Simulation summary

Q: What does r²SCAN give for KYbV2O7 (C2)?
A: The energy of formation is -2.80 eV/atom.

Q: What does r²SCAN+U give for CoSiAs2O6 (Ima2) (remark: the magnetic order is undecided)?
A: The largest atomic moment is 2.50 μB, the magnetisation is 0.22 T and the lead of parallel spins over the best other order is 0.0 meV per magnetic atom.

Task: estimate the r²SCAN result for CrNiRh (Cmcm).
Answer: energy of formation 0.10 eV/atom

Q: What does r²SCAN give for SbCl3 (I-43m)?
A: The volume is 48.9 Å³/atom.

Q: What does r²SCAN+U give for Be6Al2O9 (Cm)?
A: The volume is 8.1 Å³/atom.

Task: estimate the r²SCAN result for Hf3Ni2Os3B2 (Cmmm).
Answer: density 15.42 g/cm³, energy above competing phases 15 meV/atom, cohesive energy 7.16 eV/atom and states at Fermi level 0.24 per eV per atom

Task: estimate the r²SCAN+rVV10 result for alpha-PbSnF4 (P4/nmm).
Answer: density 7.12 g/cm³, energy above competing phases -12 meV/atom and cohesive energy 4.21 eV/atom
Experimentally, it has a density of 6.57 g/cm³ (tetragonal, X-ray density).

Q: What does r²SCAN+D4 give for TiI2F2 (Immm) (treated as non-magnetic)?
A: The density is 4.11 g/cm³.